Computed values

F-terminated wurtzite ZnO(10-10) with 11.9 F/nm², ligand transfer F* + AlCl(CH3)2 → Cl* + AlF(CH3)2, which hands Cl to a top Zn atom (originally bonded to 4 F and 1 O; already with 1 Cl in place of as many F), 1.34 nm² supercell by r2SCAN+rVV10 (remark: the surface is metastable, as it has a lower form) => equilibrium length of the newly formed Cl-Zn bond in the optimized product structure 2.31 Å